Simulation summary

When H in place of one Ti atom 1.0 Å below the Si-terminated C49-TiSi2(021) surface (axes a < c < b, H sits at the side of the vacancy, whose formation is included) is calculated with BEEF-vdW on rescaled rev-vdW-DF2 geometries (remark: the same calculation in rev-vdW-DF2 missed its lab check on pure metals; the real surface would probably be partly covered by its own adatoms; metastable, as the impurity lies lower away from the site), the substitution energy (H taken from gaseous ½ H2, Ti returned to solid Ti) is 3.10 eV and the segregation energy (from the like site 4.5 Å deep, negative if this site is favored) is -0.83 eV.
We ran r2SCAN+rVV10 on rescaled rev-vdW-DF2 geometries on one H atom replacing an Si atom in the topmost plane of the tetragonal MoSi2(110) surface terminated by both Mo and Si (side-of-vacancy site for H, vacancy formation energy included) (remark: the same calculation in rev-vdW-DF2 missed its lab check on pure metals) and found that its substitution energy (H taken from gaseous ½ H2, Si returned to solid Si) is 0.91 eV and its segregation energy (from the like site 4.5 Å deep, negative if this site is favored) is -1.46 eV.
When the TiSi(210) slab with one Pt atom substituted at the Ti site 3.1 Å below its Si/Ti-terminated surface (lattice constants b < c < a) is calculated with rev-vdW-DF2 (remark: this method missed its lab check on pure metals), the substitution energy (Pt taken from solid Pt, Ti returned to solid Ti) is 1.50 eV and the segregation energy (from the like site 5.1 Å deep, negative if this site is favored) is -0.23 eV.